First-principles data

bare Ru(0001), reaction [C4H9S]* + AlMe3 → Me* + [C4H9S]AlMe2* (AlMe3 = trimethylaluminium) at a full inhibitor layer of butanethiol (bound by BuSH → C4H9S* + ½ H2; 5.7 per nm²), less one molecule per cell,, 1.57 nm² cell by optB88-vdW//r2SCAN+rVV10 (remark: not checked against measurements; the top may be a constrained point on the way into the layer) → transition-state energy (relative to the separated reactants) -0.28 eV
amorphous SiO2 with 4.1 OH per nm², reaction O-H* + Ru(acac)2(CO)2 → O-Ru(acac)(CO)2* + Hacac (Ru(acac)2(CO)2 = bis(acetylacetonato)dicarbonylruthenium) at a full inhibitor layer of acetic acid (bound by AcOH + OH* → C2H3O2* + H2O; 3.4 per nm²), 1.45 nm² cell by HSE06-D3(BJ)//r2SCAN+rVV10 (remark: not checked against measurements; from a constrained structure, not a true saddle; one patch of a glass that a learned potential made; other bonds change too; the slab has a lower form) → transition-state energy (relative to the separated reactants) 1.39 eV, shift of the transition-state energy by the inhibitor (inhibited less uninhibited surface, each at its best site) 1.79 eV
amorphous Si3N4 with 4.3 NH2 and 4.3 NH per nm², reaction MoOF4 → MoOF3* + F* at a full inhibitor layer of acetic acid (bound by AcOH + NH2* → C2H3O2* + NH3; 4.3 per nm²), less one molecule per cell,, 1.16 nm² cell by rev-vdW-DF2//r2SCAN+rVV10 (remark: not checked against measurements; from a constrained structure, not a true saddle; its edge-sharing tetrahedra may be unusually reactive; one patch of a glass that a learned potential made; the slab has a lower form; the true top may be higher) → transition-state energy (relative to the separated reactants) -0.06 eV, activation barrier (from the adsorbed state) 0.99 eV, shift of the transition-state energy by the inhibitor (inhibited less uninhibited surface, each at its best site) 0.21 eV
amorphous Al2O3 with 7.2 OH per nm², reaction [C6H5N]H* + Hf(NMe2)4 → [C6H5N]Hf(NMe2)3* + HNMe2 (Hf(NMe2)4 = tetrakis(dimethylamido)hafnium) at a full inhibitor layer of aniline (bound by aniline + OH* → C6H6N* + H2O; 4.5 per nm²), 1.11 nm² cell by r2SCAN+rVV10 (remark: not checked against measurements; from a constrained structure, not a true saddle; one patch of a glass that a learned potential made; the slab has a lower form) → transition-state energy (relative to the separated reactants) 4.34 eV, activation barrier (from the adsorbed state) 5.06 eV
bare W(110), reaction [C2H5S]* + MoCl5 → Cl* + [C2H5S]MoCl4 at a full inhibitor layer of ethanethiol (bound by EtSH → C2H5S* + ½ H2; 6.1 per nm²), 1.48 nm² cell by optB88-vdW//r2SCAN+rVV10 (remark: not checked against measurements) → transition-state energy (relative to the separated reactants) 0.74 eV, reaction energy (from the separated reactants to the adsorbed products) 0.62 eV, reaction energy (from the separated reactants to the separated products) 1.35 eV